1. Fe5Te8 (space group C2/m), on the lattice of V5Te8: PBEsol+DMFT calculated band gap 0.00 eV
2. CsHSe (space group P2<sub>1</sub>/m): HISS calculated band gap 4.07 eV
3. O<sub>6</sub>Pb<sub>2</sub>ScTa (space group P4/mbm), -3% axial strain along [100] at fixed cross-section: TM calculated band gap 1.80 eV
4. CdCu<sub>2</sub>S<sub>2</sub>Se<sub>2</sub>Sn (space group P1), P1 ordered phase, 67% dissimilar pairs: HSE06 calculated band gap 0.88 eV
5. chalcopyrite BCuSe<sub>2</sub> (space group I-42d), -4.5% (001) biaxial strain: SOGGA11-X calculated band gap 4.55 eV
6. Ag2SiS3 (space group P21/c), +3% biaxial strain in the (001) plane: M06-2X calculated band gap 5.23 eV
7. AuLi<sub>2</sub>Sb (space group F-43m), +1.5% axial strain along [110] at fixed cross-section: PBEsol calculated band gap 0.00 eV
8. CoGa<sub>5</sub>U (space group P4/mmm): PBEsol calculated band gap 0.00 eV [measured: band gap = 0 eV (a metal, no gap)]
9. COV<sub>2</sub> (space group P6<sub>3</sub>/mmc), +1.2% shear deformation between [0001] and [1-100]: HISS calculated band gap 0.00 eV
10. Co<sub>5</sub>Nb<sub>3</sub>Ti<sub>2</sub> (space group P4/mmm), same cell size and shape as Ti<sub>2</sub>Nb<sub>3</sub>Ru<sub>5</sub>: PBEsol calculated band gap 0.00 eV
11. In4SbAs3Ge4S4 (space group R3m), on the lattice of In4SbAs3Sn4S4: HSE06 calculated band gap 0.00 eV
12. SeSnTe (space group P1), same cell size and shape as WSeTe: HSE06+D3(BJ) calculated band gap 0.00 eV